Calculated properties

DFT (r2SCAN) run on CaFe4S2 (space group No. 136) finished: magnetic moment per atom = 1.51 μB/atom